WC gives ordered Hf0.75Ti0.25 (#44) (remark: doubtful: it includes the strain energy of another functional's geometry) a ΔH_mix from the P63/mmc end members Hf and Ti of 29.58 meV atom⁻¹.